Calculated properties

* reaction Ru(dmpd)* → Ru* + dmpd* on Ru(10-15) precovered with 13.3 O per nm², 1.35 nm² cell, dmpd: 2,4-dimethylpentadienyl: harmonic transition-state theory on rev-vdW-DF2 (remark: this method missed its lab check on clean surfaces' barriers; the layer rearranges into a higher form than its reference, and a lower one may exist; the surface itself rearranges; the search may have missed a lower arrangement of the layer; only an estimate, as no saddle converged) common logarithm of the rate constant of the back reaction in s⁻¹ per site, at 300 °C and unit coverages -6.2
* amorphous In-Zn oxide (In:Zn = 1:2), O atom (bonded to 2 In and 2 Zn; 2.84 Å from the defect) at interstitial H (charge -1; as H on metal; nearest metals Zn at 1.6 Å, Zn at 1.7 Å, Zn at 3.2 Å, Zn at 3.2 Å and Zn at 3.2 Å): r²SCAN (remark: not checked against measurements; a learned potential made the glass; usually not the lowest form at this charge; without the cell's charged background, about 0.2 eV higher per unit of positive charge; with the core hole its sign may differ) initial-state oxygen 1s core-electron binding energy minus its mean value in the film without defects -0.44 eV, initial-state O 1s core-level binding energy shift relative to the same atom in the defect-free structure -0.51 eV
* amorphous InGaZnO4 of low density (5.53 g/cm³), O atom (bonded to 1 In, 1 Ga and 1 Zn; 2.83 Å from the defect) (the lower in coupling of 2 such) at an O vacancy holding two H (charge 0; as two H on metals; the missing O was bonded to 3 In and 1 Ga; nearest metals Ga at 1.9 Å, In at 2.3 Å, In at 2.4 Å, In at 2.8 Å and Zn at 3.3 Å): HSE06 on r2SCAN geometries (remark: such values missed their lab check; a learned potential made the glass; includes a lasting rearrangement of the glass; the sign means little, as η is near 1) C_Q (e²qQ/h) of ¹⁷O -5.03 MHz
* CoCp2 adsorbed on hydroxylated β-Ga2O3(010), with 5.8 terminal OH and 5.8 bridging OH per nm², coverage 0.73 per nm², intact: r2SCAN+rVV10 total Bader charge summed over the adsorbate atoms, net of nuclear charge 0.11 e, vacuum level shift upon adsorption -0.38 eV, size of the Hirshfeld-partitioned spin moment on the adsorbed species 0.92 μ_B
* CoCl2(10-14) surface, ligand transfer Cl* + H(Me2amd) → Me2amd* + HCl (Me2amd = N,N'-dimethylacetamidinate), which hands Me2amd to a top Co atom (originally bonded to 5 Cl), 1.49 nm² cell: RPBE//r2SCAN+rVV10 (remark: not checked against measurements) adsorption energy before reaction (negative if bound) -0.46 eV, reaction energy from the separated reactants to the adsorbed products, before desorption 1.29 eV, energy of reaction from isolated reactants to desorbed products, with the surface in its most stable structure found 0.75 eV
* (-111) surface of monoclinic HfO2, hydroxylated with 2.3 terminal and 2.3 bridging OH per nm², reaction O-H* + GaMe3 → O-GaMe2* + CH4 (first ligand exchange), 1.31 nm² cell: rev-vdW-DF2//r2SCAN+rVV10 (remark: not checked against measurements; other bonds change too) energy of reaction ΔEr (reactants and products both separated) -1.08 eV, reaction energy from isolated reactants to adsorbed products (before desorption) -1.31 eV, ΔE_des (gaseous product) 0.23 eV
* diamond cubic elemental silicon (space group Fd-3m), substitutional S impurity neighboring a substitutional S impurity, charge +1, spin 1/2, about D3d symmetry: r2SCAN on HSE06 geometries (remark: probably depends on the cell's size; sensitive to the k-mesh) total spin population on the S atoms 0.04 electrons, total spin population on the Si atoms 0.96 electrons
* amorphous In-Zn oxide (In:Zn = 2:1), O atom (bonded to 2 In and 2 Zn; to 1 In and 2 Zn without the defect; 3.51 Å from the defect) at interstitial H (charge -1; as a hydroxyl; nearest metals Zn at 2.5 Å, Zn at 2.7 Å, In at 2.7 Å, In at 3.0 Å and In at 3.0 Å): LAK on r2SCAN geometries (remark: such values missed their lab check; a learned potential made the glass; the structure isn't a minimum in HSE06; it may ionize in a larger cell; metals trap two of the electrons, and in HSE06 such forms are almost never as stable as charge +1; includes a lasting rearrangement of the glass) C_Q (e²qQ/h) of ¹⁷O 3.84 MHz
* third transition state in the aqueous cleavage of the Si-O bond of Si(CH3)2(OH)-OSi(OH)3 (a cluster model of a low-k organosilicate) by H2PO4⁻, 3 further explicit waters, etchant at 1 mol/L, associative path; at this point: Si-O breaks and 2 H transfers: B3LYP-D4/C-PCM length of the Si–O bond to the leaving group 2.091 Å, magnitude of the unstable-mode frequency 579 cm^-1
* gaseous Te(OiPr)2, name: diisopropoxotellurium: ωB97M-V//ωB97X-D3(BJ) (remark: not checked against measurements) vertical IE 8.02 eV, IE_ad 7.62 eV, electron affinity E(optimized neutral) − E(optimized anion) 1.17 eV, VDE of the anion 2.87 eV
* lone In adatom on an octahedrally coordinated (1T) PtSe2 monolayer: rev-vdW-DF2 (remark: the same calculation in r2SCAN+rVV10 missed its lab check on metal adatoms) adsorption energy relative to the free atom (negative = bound) -1.817 eV
* rutile tin(IV) oxide (space group P42/mnm), Bi incorporated on the Sn sublattice, charge 0, spin 1/2, about D2h symmetry, nucleus: Sn with 6 O at 2.04 to 2.08 Å, 3.78 Å from the atom with the most spin, mean of 4 alike: HSE06 (remark: the isotropic part lacks core polarization) ¹¹⁹Sn isotropic hyperfine parameter -160 MHz, anisotropic ¹¹⁹Sn hyperfine coupling constant b (A∥ = a + 2b) -3.19 MHz